Calculated properties

Task: estimate the HSE12s result for kesterite-type Cu2ZnSnS4 (uniaxial [001] strain of +3%).
Answer: calculated energy band gap 1.72 eV

Q: What does HSE06 give for zinc-blende Si0.5Ge0.5 (pressurized to 1.5 GPa)?
A: The calculated energy band gap is 1.11 eV.
Experiment gives Si0.5Ge0.5 (alloy, amorphous) an optical gap of 1.43 eV (film, hydrogenated a-Si,Ge:H, about 50 at.% Ge, magnetron sputtered, Tauc plot).

Q: What does DD-r2SCANH give for As1 Br3 Sr3 (Pm-3m)?
A: The calculated energy band gap is 2.93 eV.

Task: estimate the HSE06 result for As2 Ga2 In1 Sb1 (Cm).
Answer: calculated energy band gap 0.58 eV

Task: estimate the HSE06 result for Au2 Pt3 (P-3m1) (+3% equibiaxial strain in (11-20)).
Answer: calculated energy band gap 0.00 eV

Task: estimate the HSE06 result for Mo1 V4 (R-3m) (pressurized to 4 GPa).
Answer: calculated energy band gap 0.00 eV

Task: estimate the HSE06 result for Ag1 Sn1 Zr2 (I4/mmm).
Answer: calculated energy band gap 0.00 eV

Task: estimate the HSE06 result for Ag2 Pb1 Si1 Te4 (I-42m) (constrained to the Ag2CdSiTe4 lattice).
Answer: calculated energy band gap 0.68 eV